HBr-adsorbed Si(100) (θ = 3.4 HBr/nm², clean starting surface: p(2×2), buckled dimers), removal of one surface atom as SiBr(g), 1.18 nm² cell by rev-vdW-DF2//r²SCAN+rVV10 (remark: not checked against measurements; an upper bound) → minimum removal energy over the sites sampled, any ligands coming from the surface 5.92 eV
bare diamond(100), with symmetric dimers (2×1), removal of one surface atom as C(g), 1.01 nm² cell by RPBE//r²SCAN+rVV10 (remark: not checked against measurements; an upper bound; its electronic state is in doubt; r2SCAN+rVV10's magnetism here may be an artefact) → minimum removal energy over the sites sampled, any ligands coming from the surface 9.75 eV
Si0.5Ge0.5(100)-(2×1) with one H per dimer atom, after substituting F for 6.5 H per nm², removal of one surface atom as GeF4(g), 1.23 nm² cell by RPBE//r²SCAN+rVV10 (remark: not checked against measurements; a rebuilt layer, which a real surface needn't reach; an upper bound; one random arrangement of the alloy) → minimum removal energy over the sites sampled, any ligands coming from the surface 4.89 eV
InP (110) surface, bare before adsorption, with 1.4 × 10¹⁴ Cl atoms/cm² adsorbed, removal of one surface atom as InCl(g), 1.47 nm² cell by rev-vdW-DF2//r²SCAN+rVV10 (remark: not checked against measurements; an upper bound) → minimum removal energy over the sites sampled, any ligands coming from the surface 2.09 eV
Br-substituted a-InGaZnO4 (initially bare, 1.7 O nm⁻² replaced, 2 Br for each), removal of one surface atom as ZnBr2(g), 1.16 nm² cell by r²SCAN+rVV10 (remark: not checked against measurements; an upper bound; one patch of a glass that a learned potential made) → minimum removal energy over the sites sampled, any ligands coming from the surface 3.32 eV
TiN (100) surface, bare before adsorption, with 8.4 × 10¹⁴ O atoms/cm² adsorbed, removal of one surface atom as NO(g), 0.71 nm² cell by rev-vdW-DF2//r²SCAN+rVV10 (remark: not checked against measurements; a rebuilt layer, which a real surface needn't reach; an upper bound; the slab may be too thin) → minimum removal energy over the sites sampled, any ligands coming from the surface 4.61 eV
initially bare Al(110), after adsorbing 4.4 O per nm², removal of one surface atom as Al(g), 0.90 nm² cell by r²SCAN+rVV10 (remark: not checked against measurements; a rebuilt layer, which a real surface needn't reach; an upper bound) → minimum removal energy over the sites sampled, any ligands coming from the surface 4.01 eV
initially bare m-ZrO2(-111) at an oxygen replacement density of 3.0 nm⁻², with 2 Br taking the place of each O, removal of one surface atom as ZrBr4(g), 1.33 nm² cell by rev-vdW-DF2//r²SCAN+rVV10 (remark: not checked against measurements; an upper bound) → minimum removal energy over the sites sampled, any ligands coming from the surface 5.06 eV
initially bare rutile TiO2(110), after adsorbing 7.8 HF per nm², removal of one surface atom as TiF4(g), 1.15 nm² cell by HSE06//r²SCAN+rVV10 (remark: not checked against measurements; a rebuilt layer, which a real surface needn't reach; an upper bound; sensitive to the slab's thickness) → minimum removal energy over the sites sampled, any ligands coming from the surface 1.16 eV
clean p(2×2)-reconstructed Ge(100) surface with asymmetric (buckled) dimers after uptake of 12.5 F atoms/nm², removal of one surface atom as GeF(g), 1.28 nm² cell by rev-vdW-DF2//r²SCAN+rVV10 (remark: not checked against measurements; a rebuilt layer, which a real surface needn't reach; an upper bound) → minimum removal energy over the sites sampled, any ligands coming from the surface 3.16 eV
hydroxylated monoclinic HfO2(-111) with 2.3 × 10¹⁴ terminal and 2.3 × 10¹⁴ bridging OH cm⁻², after adsorbing 4.6 × 10¹⁴ HCl cm⁻², removal of one surface atom as H2O(g), 1.31 nm² cell by rev-vdW-DF2//r²SCAN+rVV10 (remark: not checked against measurements; an upper bound) → minimum removal energy over the sites sampled, any ligands coming from the surface 1.35 eV
4H-SiC(0001), with one H on each top Si atom, after adsorbing 2.0 O per nm², removal of one surface atom as CO2(g), 0.98 nm² cell by HSE06//r²SCAN+rVV10 (remark: not checked against measurements; a rebuilt layer, which a real surface needn't reach; an upper bound; on the hexagonally stacked one of this polytype's two terraces) → minimum removal energy over the sites sampled, any ligands coming from the surface 7.10 eV
initially bare Cu(110), after adsorbing 16.7 O per nm², removal of one surface atom as CuO(g), 0.72 nm² cell by RPBE//r²SCAN+rVV10 (remark: not checked against measurements; a rebuilt layer, which a real surface needn't reach; an upper bound; r2SCAN+rVV10's magnetism here may be an artefact) → minimum removal energy over the sites sampled, any ligands coming from the surface 4.03 eV
β-Si3N4(0001) with 6.0 OH per nm² and 6.0 NH per nm², after exchanging 6.0 OH per nm² for F, removal of one surface atom as SiF4(g), 1.50 nm² cell by r²SCAN+rVV10 (remark: not checked against measurements; an upper bound; the starting surface has a lower form) → minimum removal energy over the sites sampled, any ligands coming from the surface 8.90 eV
initially clean amorphous Al2O3 after adsorption of 9.9 HCl/nm², removal of one surface atom as AlCl3(g), 1.11 nm² cell by HSE06//r²SCAN+rVV10 (remark: not checked against measurements; a rebuilt layer, which a real surface needn't reach; an upper bound; one patch of a glass that a learned potential made) → minimum removal energy over the sites sampled, any ligands coming from the surface 1.53 eV
initially clean Mo(100) after adsorption of 10.1 F atoms per nm², removal of one surface atom as Mo(g), 0.79 nm² cell by r²SCAN+rVV10 (remark: not checked against measurements; an upper bound; r2SCAN+rVV10's magnetism here may be an artefact) → minimum removal energy over the sites sampled, any ligands coming from the surface 7.46 eV
initially bare wurtzite ZnO(10-10), after adsorbing 6.0 HBr per nm², removal of one surface atom as H2O(g), 1.34 nm² cell by rev-vdW-DF2//r²SCAN+rVV10 (remark: not checked against measurements; a rebuilt layer, which a real surface needn't reach; an upper bound) → minimum removal energy over the sites sampled, any ligands coming from the surface 1.15 eV
reconstructed clean β-Ga2O3(010) surface after adsorption of 10.2 HF molecules per nm², removal of one surface atom as H2O(g), 1.37 nm² cell by r²SCAN+rVV10 (remark: not checked against measurements; a rebuilt layer, which a real surface needn't reach; an upper bound) → minimum removal energy over the sites sampled, any ligands coming from the surface 1.58 eV
initially bare bixbyite In2O3(111), after replacing 3.4 O per nm² by 2 Cl each, removal of one surface atom as InCl3(g), 1.78 nm² cell by rev-vdW-DF2//r²SCAN+rVV10 (remark: not checked against measurements; a rebuilt layer, which a real surface needn't reach; an upper bound) → minimum removal energy over the sites sampled, any ligands coming from the surface 4.03 eV